Calculations on the (100) surface of Ag2PdSn (space group Pmn21) (9.4 Å film) with DFT (PBEsol) yield a surface energy per unit area of 0.92 J m-2.